DFT results

Al4P3N in P-43m, no. 215 by PBE → hole eff. mass (directional harmonic avg.) 0.408 mₑ, isotropic shear modulus μ (Hill approximation) 55.78 GPa, modulus of elasticity (Hill average) 140.1 GPa, frequency of the highest optical mode at Γ in the computed cell 491.8 1/cm, energy of mixing ΔE_mix (reference states: AlN and AlP, both in space group F-43m) 181.3 meV atom⁻¹, polycrystalline Poisson's ratio ν (Hill average) 0.256
Sn2PtSSe5 in Cm, no. 8, sheet, layer number N = 1 by PBE+D3(BJ) (remark: doubtful) → hole eff. mass (directional harmonic avg.) 0.638 mₑ
cadmium metasilicate (CdSiO3) in R32, no. 155 by PBE (remark: doubtful) → hole eff. mass (directional harmonic avg.) 1.329 mₑ
Cd9Zn2HgS12 in Cm, no. 8 by r2SCAN → hole eff. mass (directional harmonic avg.) 0.403 mₑ, energy of mixing ΔE_mix (reference states: Cd3ZnS4 and Cd3HgS4, both in space group Cm) -3.261 meV atom⁻¹
CaMgC4 in Cm, no. 8 by LAK → hole eff. mass (directional harmonic avg.) 6.512 mₑ
boron nitride (BN) in P-6m2, no. 187, sheet, layer count 2 by PW91 → hole eff. mass (directional harmonic avg.) 1.256 mₑ
Sc2AlGaN4 in Cm by LDA → hole eff. mass (directional harmonic avg.) 0.445 mₑ
Bi2Sb2SeTe5 in C2/m, no. 12 by r2SCAN+D3(BJ) → hole eff. mass (directional harmonic avg.) 0.139 mₑ
Ga3Al2P3As2 in Imm2 by PBEsol → hole eff. mass (directional harmonic avg.) 0.211 mₑ, isotropic shear modulus μ (Hill approximation) 46.38 GPa, modulus of elasticity (Hill average) 116.5 GPa
NaLi3Nb4O12 in C2, no. 5 by PBEsol (remark: doubtful) → hole eff. mass (directional harmonic avg.) 3.104 mₑ
Ni2Cl3Br in C2/m, no. 12 by rev-vdW-DF2 → hole eff. mass (directional harmonic avg.) 1.069 mₑ, maximum atom-resolved spin moment 1.425 Bohr magnetons
Mg2TiSiO6 in Cm by WC → hole eff. mass (directional harmonic avg.) 3.374 mₑ, energy of mixing ΔE_mix (reference states: MgSiO3 and MgTiO3, both in space group C2/m) 27.76 meV atom⁻¹
SnGeSi2O8 in P1, no. 1 by PBE+D3(BJ) (remark: doubtful) → hole eff. mass (directional harmonic avg.) 5.143 mₑ
Sn3SSe5 in Cm, no. 8 by rev-vdW-DF2 → hole eff. mass (directional harmonic avg.) 0.427 mₑ
1T-stannic selenide in P-3m1, no. 164 by PBE+D3(BJ) → hole eff. mass (directional harmonic avg.) 0.551 mₑ
AlInGa2O6 in R3, no. 146 by PBE (remark: doubtful) → hole eff. mass (directional harmonic avg.) 1.666 mₑ
PbZnO2 in P4mm by LDA (remark: doubtful: it relaxed to a cell whose proportions differ from the given one's by over 8%) → hole eff. mass (directional harmonic avg.) 0.809 mₑ
matlockite-type SrFCl in P4/nmm, no. 129 by GLLB-SC (remark: doubtful) → hole eff. mass (directional harmonic avg.) 1.896 mₑ
WMoO6 in Pmc2_1, no. 26, sheet, layer number N = 1 by PBE → hole eff. mass (directional harmonic avg.) 1.192 mₑ
In2Ga2P3As in Amm2, no. 38 by WC → hole eff. mass (directional harmonic avg.) 0.116 mₑ
YSc2Al2N5 in Immm, no. 71 by LDA → hole eff. mass (directional harmonic avg.) 0.396 mₑ
Na2AlGaSi4O12 in C2, no. 5 by r2SCAN+rVV10 → hole eff. mass (directional harmonic avg.) 4.840 mₑ
PbHfSi3O9 in P-6c2, no. 188 by r2SCAN → hole eff. mass (directional harmonic avg.) 1.152 mₑ
alpha-tin(II) selenide, sheet, layer number N = 1 by optB88-vdW (remark: doubtful) → hole eff. mass (directional harmonic avg.) 0.233 mₑ
Zn3CdTe2Se2 in Fmm2 by PBE → hole eff. mass (directional harmonic avg.) 0.164 mₑ, isotropic shear modulus μ (Hill approximation) 20.94 GPa, modulus of elasticity (Hill average) 54.61 GPa, frequency of the highest optical mode at Γ in the computed cell 191.6 1/cm, energy of mixing ΔE_mix (reference states: Cd2TeSe and Zn2TeSe, both in space group P-4m2) 6.203 meV atom⁻¹, polycrystalline Poisson's ratio ν (Hill average) 0.304
Al5InP4As2 in Cm by PBEsol → hole eff. mass (directional harmonic avg.) 0.351 mₑ, energy of mixing ΔE_mix (reference states: In3P2As and Al3P2As, both in space group Cm) 11.57 meV atom⁻¹
Cd2Mg5Hg3S8TeSe in Pm, no. 6 by PBEsol → hole eff. mass (directional harmonic avg.) 0.298 mₑ, energy of mixing ΔE_mix (reference states: Cd2Hg8S8TeSe and Cd2Mg8S8TeSe, both in space group Pm) 8.603 meV atom⁻¹
Hf2TiS6 in C2/m, no. 12, sheet, layer number N = 1 by rev-vdW-DF2 → hole eff. mass (directional harmonic avg.) 0.224 mₑ
Sc2InGaO6 in R3 by PBE → hole eff. mass (directional harmonic avg.) 1.841 mₑ
BiInSe3 in C2/m, no. 12 by r2SCAN+D3(BJ) (remark: doubtful) → hole eff. mass (directional harmonic avg.) 0.774 mₑ
bismuth tellurium chloride (BiTeCl) in P6_3mc, no. 186 by r2SCAN+D3(BJ) → hole eff. mass (directional harmonic avg.) 0.736 mₑ
orthorhombic germanium(II) sulfide in Pnma, no. 62, sheet, layer count 2 by GLLB-SC (remark: doubtful) → hole eff. mass (directional harmonic avg.) 1.627 mₑ